Within DFT-r2SCAN, an isolated [100] nanowire with a diameter of 0.81 nm, made of orthorhombic IrSi [Pnma] (20-atom Ir10Si10 repeat unit) (remark: partly reconstructed from the ideal cut) is found to have an average change in bond distances from the unrelaxed bulk cut to the optimized geometry of 0.0 % and a greatest width of the nanowire between atomic centres of 7.0 Å.
A free-standing 0.57 nm diameter [010] nanowire of PdSi [Pnma] (6 atoms per repeat, as Pd3Si3) was studied in DFT-r2SCAN, where its average change in bond distances from the unrelaxed bulk cut to the optimized geometry equals -4.5 % and its greatest width of the nanowire between atomic centres equals 4.4 Å.
An isolated [110] nanowire with a diameter of 1.54 nm, made of cubic Ta [Im-3m] (48 atoms per unit cell) was studied in DFT-r2SCAN (remark: magnetic here, unlike the bulk, perhaps spuriously), where its average change in bond distances from the unrelaxed bulk cut to the optimized geometry equals -1.8 % and its greatest width of the nanowire between atomic centres equals 14.6 Å.